A two-dimensional crystal of InGaSSe (P3m1, trigonal) (2L) was studied in PBEsol+D3(BJ), where its m_h* (harmonic average over directions) equals 3.314 m_0.

Zn3P2O8 (P-1, triclinic) was studied in r2SCAN meta-GGA, where its m_h* (harmonic average over directions) equals 1.715 m_0 and its median of the energy distribution of optical transitions equals 12.11 eV.

Within HSE06 hybrid DFT, Cs2KMoBr6 (Fm-3m, cubic) is found to have a m_h* (harmonic average over directions) of 2.853 m_0 and a highest spin magnetic moment among all atomic sites of 2.556 Bohr magnetons.

Within rev-vdW-DF2, W3Se4STe (Cm, monoclinic) is found to have a m_h* (harmonic average over directions) of 0.952 m_0 and an enthalpy of mixing ΔH_mix from the Cm end members W3Se5Te and W3S5Te of 0.241 meV per atom.

Within r2SCAN meta-GGA, BaHfAs2O8 (C2/m, monoclinic) (remark: doubtful) is found to have a m_h* (harmonic average over directions) of 3.461 m_0.

Na2LiCa6N3Se3 (C2/m) was studied in AK13, where its m_h* (harmonic average over directions) equals 0.684 m_0.

CsKTeSe (P3m1, trigonal) was studied in HSE06 hybrid DFT, where its m_h* (harmonic average over directions) equals 1.940 m_0.

Within r2SCAN+D3(BJ), W2MoSe3STe2 (Cm) is found to have a m_h* (harmonic average over directions) of 0.896 m_0 and an enthalpy of mixing ΔH_mix from the Cm end members W2MoS4Te2 and W2MoSe4Te2 of 0.409 meV per atom.

Ba2SrCaTe4 (P2/m, monoclinic) was studied in TM, where its m_h* (harmonic average over directions) equals 0.404 m_0.

Within DFT-LDA, RaSb2O6 (P-31m, trigonal) (remark: doubtful) is found to have a m_h* (harmonic average over directions) of 1.887 m_0.

Within r2SCAN+D3(BJ)-ATM+SOC, a two-dimensional crystal of W2S3Te (P2/m, monoclinic) (3L) is found to have a m_h* (harmonic average over directions) of 0.754 m_0.

Within HISS, CaMnCl6 (C2, monoclinic) is found to have a m_h* (harmonic average over directions) of 1.269 m_0 and a highest spin magnetic moment among all atomic sites of 3.368 Bohr magnetons.